First-principles data

Within rev-vdW-DF2, the (101) surface of rutile WO2 (P42/mnm) (4.7 Å film) is found to have a work function of 4.21 eV. Experiment gives WO2 (P21/c) a work function of 4.95 eV.
Within TM, V2Cu5Ni (#115) (remark: doubtful: it includes the strain energy of another functional's geometry) is found to have an energy of mixing from VNi3 and VCu3 in the I4/mmm structure of 16.15 meV/atom.
Zr2FeAl3 (P63/mmc) was studied in PBEsol+DMFT (remark: not the ground state), where its largest lasting moment of a d shell in the paramagnet equals 0.790 μB and its largest instantaneous moment of a d shell equals 1.942 μB.
Within r2SCAN+SOC, Ga on the Au site (GaAu) in Nb3Au (#223) (1 in 8) (remark: doubtful: it includes the strain energy of another functional's geometry) is found to have a substitution energy of -0.65 eV.
Within DFT-HSE06, Na substituting for Ga in Ga2S2Te (I41md) (1 in 16) is found to have a substitution energy of 0.91 eV.
Pd4CuAl3 (P4/mmm) was studied in DFT-HSE06, where its calculated band gap equals 0.00 eV.
Within BLYP+D3(BJ), a neutral Te-on-S antisite (TeS) in CdZn2STe2 (#156) (24-atom cell, from the pure elements) (remark: doubtful: it includes the strain energy of another functional's geometry) is found to have a formation energy of 1.28 eV.
Neutral O in an interstitial position (O_i) in Cs2InCrBr6 (#225) (30-atom cell) was studied in DFT (LDA) (remark: not the ground state), where its net spin moment of the cell equals 11 μB and its largest spin moment on one atom equals 4.091 μB.
Within DFT-PBEsol, Pb on the In site (PbIn) (3-fold site) in diindium sulfide (In2S) (#166) (1 in 16) is found to have a substitution energy of 0.40 eV.
LiAgMn2Zr2S8 (Imm2) was studied in DFT-PBEsol (remark: not the ground state), where its volume equals 19.4 Å³ per atom.
A slab cut parallel to the (010) plane of La3RuSn (about 7 Å thick (on the ordered crystal's own axes), with Lu for the outermost La) was studied in DFT (LDA), where its calculated band gap equals 0.00 eV.
Within DFT-PBEsol, the neutral Ge vacancy (VGe) in W3Ge (#223) (32-atom cell) is found to have a density of states within about 0.4 eV of the Fermi level of 0.439 states/eV per atom.
Within DFT-HSE06, a (110)-oriented K2LiInAs2 surface (#64) (14.8 Å film) is found to have an ionization energy of 3.94 eV.
LaLu5IrTe2 (#38) was studied in DFT-PBEsol, where its volume equals 25.1 Å³ per atom.
Within PET-OMAD-S (machine-learned potential), a (101)-oriented Zr4RuRh surface (#123) (12.5 Å film) is found to have a surface energy of 1.97 J/m².
Within DFT-r2SCAN, Ni on the Ag site (NiAg) (site 2 of 2) in Ag2GaBO4 (#82) (12.5% Ni) is found to have a lattice constant a of 4.792 Å, a lattice constant c of 7.717 Å, a mean distance from the doped site to its 4 nearest neighbours of 2.266 Å and a change in volume per atom of -1.431 %.
spinel CdIn2O4 (Fd-3m) was studied in DFT-HSE06, where its shear modulus (Hill average) equals 51.85 GPa, its Young's modulus (Hill average) equals 139.3 GPa, its elastic constant C11 equals 193.8 GPa, its elastic constant C12 equals 125.2 GPa, its elastic constant C44 equals 68.45 GPa and its Poisson's ratio (Hill average) equals 0.343.
Within DFT-HSE06, Se on the S site (SeS) (site 2 of 3) in wurtzite-stannite Ag2HgSnS4 (1 in 16) is found to have a calculated widest gap near the Fermi level of 1.022 eV and a calculated gap between filled and empty levels of 1.022 eV. When undoped Ag2HgSnS4 (wurtzite-stannite, Pmn21) is measured, the band gap is 1.32 eV.
Within DFT-r2SCAN, the (100) surface of BaMg2AuAg (I4mm) (6.7 Å film) is found to have a surface energy of 0.72 J/m².
Within PET-OMAD-S (machine-learned potential), Cu4Zr2TeS5 (#8) is found to have an elastic Debye temperature of 263.0 K.
Within DFT-r2SCAN, Mo on the W site (MoW) (site 1 of 3) in ditungsten trinitride (W2N3) (#8) (1 in 12) (remark: doubtful: the average over energy may be far from the value at the Fermi level itself, and can even change the other way) is found to have a density of states within about 0.4 eV of the Fermi level of 0.086 states/eV per atom.
Lu on the Ru site (LuRu) (site 1 of 2) in 9R-barium ruthenium trioxide (#166) (1 in 6) was studied in DFT-PBEsol, where its density of states within about 0.4 eV of the Fermi level equals 0.582 states/eV per atom.
Within HISS, a neutral Ga vacancy in TaPt9Ga2 (P4/mmm) (24-atom cell) is found to have a density of states within about 0.4 eV of the Fermi level of 0.424 states/eV per atom.
a (010)-oriented Y2ScAlO6 surface (#14) (11.1 Å film) was studied in WC (remark: doubtful: it includes the strain energy of another functional's geometry), where its surface energy equals 1.52 J/m².